Computed values

| Compound | Space group | Functional | Result |
|---|---|---|---|
| Ce2Cl12Rb5 | No. 12 | r2SCAN+U | magnetic moment 0.1 μB/atom |
| Ca3Ga3Mg | No. 63 | DFT (r2SCAN) | nearest neighbours (Ga–Ga) 2.62 Å; nearest neighbours (Mg–Ga) 2.81 Å; nearest neighbours (Ca–Ga) 3.16 Å |
| AlCu5 | No. 65 | DFT (r2SCAN) | states at the Fermi level 0.29 per eV per atom |
| KNaRhCl6 | P312 | r2SCAN+rVV10 | mean spins with what they induce (Rh) 1 μB |
| B3Ni6Zn | No. 36 | DFT (r2SCAN) | states at the Fermi level per eV per atom of its element (Ni 3d) 0.41; states at the Fermi level per eV per atom of its element (Zn 3d) 0.012; states at the Fermi level per eV per atom of its element (B 2p) 0.24 |
| CaCdCl6Cs2 | No. 225 | r2SCAN+rVV10 shifted to the HSE06 gap | refractive index at long wavelengths 1.71; electronic permittivity 2.93; refractive index at 589 nm 1.74; Abbe number 44; onset of direct absorption at 1 per μm 5.90 eV; calculated onset above band gap 0.28 eV |
| Fe2Ge2Mn | No. 51 | DFT (r2SCAN) | elastic constant (C11) 213 GPa; elastic constant (C12) 39.7 GPa; elastic constant (C13) 71.3 GPa; elastic constant (C22) 217 GPa; elastic constant (C23) 63.2 GPa; elastic constant (C33) 223 GPa |
| CaH2P4O12 | P21/c | DFT (r2SCAN) | electron mass (at 3° from the normal to the ab plane) 0.52 m_e; electron mass (at 3° from a) 0.56 m_e; electron mass (along b) 0.59 m_e |
| FeO8Pt3 | No. 186 | DFT (r2SCAN) | states at Fermi level with spin-orbit coupling 0.20 per eV per atom; cohesive energy with spin-orbit coupling 4.32 eV/atom |
| CaSe2O5 | Pbca | DFT (r2SCAN) | formation energy -1.6 eV/atom |
| PbCuAsO4 | P-1 | DFT (r2SCAN) | shear modulus 17.9 GPa; Young's modulus 45.3 GPa; Poisson ratio 0.26; density 6.34 g/cm³; hydrostatic bulk modulus 24.0 GPa; universal anisotropy index 3.7 |
| Am | No. 225 | DFT (r2SCAN) | mean Bader basin volume (Am) 33.7 Å³ |